First-principles data

compound & space group & system & method & remark & result \\
\hline
Ge$_8$SSeSn$_4$Te$_{10}$ & Cm & - & GGA-PBEsol & - & volume per atom 26.9 Å^3/atom \\
Al$_2$Nb & P2/m & - & r²SCAN & - & DOS within ~0.4 eV of E$_F$ 0.385 states/eV per atom \\
Zr3Pd4P2As2 & I-42m & - & GGA-PBEsol & - & average electron effective mass 0.47 mₑ \\
O$_2$Ru & C2/m & Cl substitutional on O (site 1 of 3), 1 in 24 & SevenNet-l3i5 (machine-learned potential) & - & energy of substitution 1.66 eV \\
La6Al2NO & Fm-3m & Fe substituting for Al, 1 in 8 & HSE & doubtful & total spin moment m$_s$ of the cell 3.987 μB \\
AgPtY$_2$ & P4/mmm & neutral Ag antisite on the Y site, 32-atom cell, from the pure elements & r2SCAN+SOC & doubtful: it includes the strain energy of another functional's geometry & energy of formation 0.91 eV \\
Y3Pt2Ni & - & (110) film, about 12 Å thick ({110} on the underlying cubic axes) & GGA-PBEsol & - & WF 3.31 eV \\
Al$_2$Au$_4$CuMg(10-10) surface & R-3m & 5.1 Å film & HSE & doubtful: the cells may differ in a second way, such as a distortion that only some of them made, so their differences needn't come from the stated change & WF 4.44 eV \\